{"formula": "As2Mn2Y", "sg": "No. 164", "case": "transition: Néel", "xc": "PBE linear response", "Curie-Weiss temperature from linear response [K]": -932}
{"formula": "Na2Zn3O4", "sg": "C2/m", "xc": "r2SCAN", "mean atomic volume [Å^3/atom]": 12.4}